DFT results

Mg₂Ni₂Ge (C2/c) was studied in DFT-r2SCAN, where its shear modulus equals 40 GPa and its Young's modulus equals 104 GPa.
Within DFT-r2SCAN, α-Ta₃P is found to have a shear modulus of 97 GPa and a Young's modulus of 254 GPa.
RhCuGa2 (Cmme) was studied in DFT-r2SCAN, where its shear modulus equals 81 GPa and its Young's modulus equals 209 GPa.
Within DFT-r2SCAN, BaMg4Ag (Pmma) is found to have a shear modulus of 14 GPa and a Young's modulus of 37 GPa.
Within r2SCAN+U, LiFe2F6 (P42nm) is found to have a shear modulus of 35 GPa and a Young's modulus of 91 GPa.
CsTl₄Sb₂ (R3̄m) was studied in r2SCAN+rVV10, where its shear modulus equals 4 GPa and its Young's modulus equals 11 GPa.
Gd2Ni7 (R-3m) was studied in DFT-r2SCAN, where its shear modulus equals 62 GPa and its Young's modulus equals 162 GPa.
Within DFT-r2SCAN, Bi2GeO5 (Cmc21) is found to have a shear modulus of 45 GPa and a Young's modulus of 110 GPa.